Simulation summary

Calculations on a neutral vacancy on the selenium sublattice (site 1 of 4) in TiSn₂TaSe₈ (C2/m) (24-atom cell, from the pure elements) with PET-OMAD-S (machine-learned potential) (remark: doubtful: it includes the strain energy of another functional's geometry) yield a defect formation energy of 1.25 eV.
With HSE06, we obtain for a neutral Ti vacancy (site 2 of 3) in ZrTi5C6 (C2/m) (36-atom cell, from the pure elements) (remark: doubtful: it includes the strain energy of another functional's geometry) a defect formation energy of 10.04 eV.
Calculations on a neutral O vacancy (site 1 of 3) in Cs3ReO5 (Cmcm) (36-atom cell, from the pure elements) with N12 (remark: doubtful: it includes the strain energy of another functional's geometry) yield a defect formation energy of 3.17 eV.
Calculations on a neutral vacancy on the iridium sublattice (14-fold site) in Mg₂Ta₂Ir₃ (R3̄m) (28-atom cell, from the pure elements) with HSE06 (remark: doubtful: it includes the strain energy of another functional's geometry) yield a defect formation energy of 2.35 eV.
With HSE06, we obtain for a neutral germanium antisite on the bismuth site (5-fold site) in Ba₂GeBi₅ (I4mm) (32-atom cell, from the pure elements) (remark: doubtful: it includes the strain energy of another functional's geometry) a defect formation energy of 0.46 eV.
Calculations on a neutral vacancy on the rhodium sublattice in Ca₂RhPd₃Ge₄ (P4̄m2) (40-atom cell, from the pure elements) with PBEsol yield a defect formation energy of 2.07 eV.
With r2SCAN, we obtain for a neutral vacancy on the carbon sublattice (site 4 of 4) in ordered Ta₀.₆₂₅Nb₀.₃₇₅C (P4/mmm) (32-atom cell, from the pure elements) (remark: doubtful) a defect formation energy of 0.83 eV.
Calculations on a neutral vacancy on the barium sublattice in Ba₂CdH₆ (I4/mmm) (45-atom cell, from the pure elements) with SevenNet-0 (machine-learned potential) yield a defect formation energy of 3.16 eV.
With PBEsol, we obtain for the neutral indium self-interstitial in Ir₃In₇ (Im3̄m) (40-atom cell, Ir-rich) (remark: doubtful) a defect formation energy of 1.61 eV.
Calculations on a neutral Se vacancy (site 3 of 3) in TaWSSe3 (P-6m2) (36-atom cell, from the pure elements) with PET-MAD-S 1.6 (machine-learned potential) (remark: doubtful: it includes the strain energy of another functional's geometry) yield a defect formation energy of 3.49 eV.
Calculations on a neutral Nb vacancy (site 1 of 3) in Ta3Nb5P8 (P1) (32-atom cell, from the pure elements) with HSE06 (remark: doubtful: it includes the strain energy of another functional's geometry) yield a defect formation energy of 5.37 eV.
With r2SCAN, we obtain for a neutral vacancy on the sulfur sublattice (site 6 of 8) in VMo₂TaS₈ (P3m1) (36-atom cell, from the pure elements) (remark: doubtful: it includes the strain energy of another functional's geometry) a defect formation energy of 2.87 eV.
With HSE06, we obtain for a neutral Sn-on-Pt antisite in Sn2Pt2S7Te (Cm) (24-atom cell, from the pure elements) a defect formation energy of 0.31 eV.
With PBEsol, we obtain for the neutral aluminum self-interstitial in ordered SrGa₁.₅Al₀.₅ (P6̄m2) (24-atom cell, from the pure elements) a defect formation energy of 0.92 eV.
Calculations on a neutral H interstitial in Ca3Ag2Zn (Cmmm) (24-atom cell, from the pure elements) with PBEsol yield a defect formation energy of -0.41 eV.
With PBEsol, we obtain for a neutral Ti vacancy in TiCr2Mn (F-43m) (32-atom cell, from the pure elements) a defect formation energy of 3.79 eV.